Computed values

Formula, Space group, Case, Functional, Remark, Result
Hf3V2S10, C2/m, "sheet, 2 layers", rVV10, -, density of states within about 0.2 eV of the Fermi energy 0.370 states/eV per atom; spin polarization near the Fermi level 91.90 %; highest spin moment of any atom 0.972 μ_B
KCN5O2, Cc, -, DFT (LDA), -, calculated Eg 2.72 eV
Zr6Sn2O, P4/mnc, -, DFT (r2SCAN), -, lattice parameter a 6.142 Å; lattice parameter c 9.571 Å
BaSn2Te3, P-1, "(010) surface, 20.9 Å film", HSE12s, -, VBM depth below vacuum 5.48 eV
Sc3Ru2In3, P31m, "neutral indium on the scandium site (In_{Sc}), 24-site supercell", DFT (r2SCAN), -, density of states within about 0.4 eV of the Fermi energy 0.639 states/eV per atom
AlPSiS, -, "neutral sulfur on the phosphorus site (S_{P}) in a sheet, 48-site supercell", r²SCAN+D4, doubtful, net spin magnetisation per cell 1 μ_B
SnBi4S7, P-3m1, "P substituting for S (site 2 of 4), 1 in 21", r²SCAN0, -, calculated HOMO-LUMO energy gap ΔEHL 1.036 eV; net spin magnetisation per cell 1 μ_B; highest spin moment of any atom 0.216 μ_B
ZrW4Mo5 (1 0 1), P4/mmm, 6.2 Å slab, hybrid DFT (HSE06), -, calculated Eg 0.00 eV
Na3Ba3SbBi2, P-62m, -, MACE-MPA-0 (machine-learned potential), -, elastic stiffness c44 15.69 GPa; Poisson's ratio (Hill) 0.254; longitudinal wave velocity of the polycrystalline aggregate 2.855 km s⁻¹; transverse sound velocity vt of the polycrystalline aggregate 1.639 km s⁻¹; elastic Debye temperature θD 162.3 K
V5Ru6Zn (0 1 0), Cmmm, 6.3 Å slab, HISS, -, electron work function 5.08 eV
RbLiPdF6 (11-20), P312, 10.5 Å slab, DFT (PBEsol), -, VBM depth below vacuum 7.43 eV
NaLiRu2O6, C2, -, hybrid DFT (HSE06), doubtful, calculated Eg 1.08 eV